compound & case & theory & remark & closest gallium–fluorine distance, charge state 0 [Å] & off-centre displacement of the Ga atom at charge 0 [Å] & closest gallium–fluorine distance, charge state -2 [Å] & off-centre displacement of the Ga atom at charge -2 [Å] \\
\hline
rhombohedral aluminium fluoride & Ga$_{\mathrm{Al}}$ & HSE06 hybrid DFT & this charge state isn't settled & 1.87 & 0.00 & 2.04 & 0.68 \\